At the r2SCAN level, CoGa4 (space group R-3m) shows a volume of 16.6 Å³ per atom.
According to r2SCAN, a (100)-oriented surface of Ag2HgSnTe2S2 (space group C2) has a surface energy of 0.20 J/m².